Simulation summary

[HSE06] Mg8V5O16 (P1, No. 1): optical permittivity ε_opt = 3.93, refractive index n = 1.98, linear birefringence = 0.254, reflectance in the transparent region below the gap = 0.109, electronic polarizability αe = 34.7 Å³ per formula unit
[r2SCAN+rVV10 and r2SCAN] SrCu2F8 (C2/m): frequency ω of the strongest infrared-active mode = 670 cm⁻¹, maximum IR mode intensity = 673 km/mol, summed IR intensity ΣI_IR = 1895 km/mol, highest polar longitudinal optical phonon frequency = 727 cm⁻¹